| Compound | Space group | Theory | CIELAB lightness L* | Colour parameter a* | CIELAB yellow-blue coordinate b* | Chroma C* |
|---|---|---|---|---|---|---|
| silver copper sulfide AgCu5S4 | Pmmn, No. 59 | r2SCAN | 46 | 0.00 | -18 | 18 |
| Ba6As3O2 | I4/mmm | r2SCAN+rVV10 | 54 | -4 | -6 | 7 |
| Mg4RhIrSn2 | P-6m2 | r2SCAN | 75 | 3 | 9 | 9 |
| cesium magnesium manganese oxide CsMg4Mn6O15 | Im-3m, No. 229 | r2SCAN+U | 38 | 0.00 | -14 | 14 |
| Y4Bi2AsTe | P2/m | r2SCAN+rVV10 | 66 | 3 | -3 | 4 |
| La2YScBi4 | P2/m | r2SCAN+rVV10 | 70 | 1 | -2 | 2 |
| intermetallic TiCo5Ga2 | I4/mmm, No. 139 | r2SCAN | 78 | -1 | 1 | 1 |
| SrBi3 | C2/m | r2SCAN+rVV10 | 81 | 0.00 | 0.00 | 0.00 |
| La3Cu4Al2 | C2/m | r2SCAN | 82 | 0.00 | 8 | 8 |
| intermetallic Sc3Rh2In | P4/mmm, No. 123 | r2SCAN | 73 | 0.00 | 7 | 7 |
| CrSbSe2 | R-3m, No. 166 | r2SCAN | 74 | 0.00 | 5 | 5 |
| intermetallic LaZn2Ga | Amm2, No. 38 | r2SCAN | 84 | -1 | 1 | 1 |
| palladium gallium telluride Pd8GaTe2 | C2/m, No. 12 | r2SCAN | 78 | -1 | 5 | 5 |
| intermetallic Ag8ZnGa6 | R-3, No. 148 | r2SCAN | 88 | 1 | 2 | 2 |
| HfZrV2As2 | I4mm | r2SCAN | 79 | -2 | 1 | 2 |
| yttrium ruthenium arsenide YRu6As4 | P-6m2, No. 187 | r2SCAN | 77 | -1 | -1 | 1 |